DFT results

zinc blende GaN co-doped with 4.17% Ca and 4.17% Hf on the cation sites, zero pressure, one Ga44Ca2Hf2N48 SQS by HSE06 on r2SCAN+rVV10 geometries (remark: not checked against measurements) => highest occupied level relative to that of the wurtzite phase, aligned at the anions 0.44 eV, CBM offset from the wurtzite phase with alignment at the anions -0.18 eV
Al0.75Sc0.25N in the flat-layer P6_3/mmc-type hexagonal structure (planarity imposed), 4.17% of cation sites occupied by In, zero pressure, one Al34Sc12In2N48 SQS by HSE06 on r2SCAN+rVV10 geometries (remark: not checked against measurements) => highest occupied level relative to that of the wurtzite phase, aligned at the anions 1.25 eV, CBM offset from the wurtzite phase with alignment at the anions -0.36 eV